Simulation summary

ordered Sn0.5Ge0.5 (R-3m), (0001) surface, 14.1 Å film with H-terminated surfaces | GGA-PBEsol | surface energy relative to the bulk and H2 molecules: 0.423 J/m²
ordered Cd0.75Zn0.25Se0.5Te0.5 (Cm), (010) surface, thickness t = 8.9 Å | HSE06@PBE | electron affinity: 3.9 eV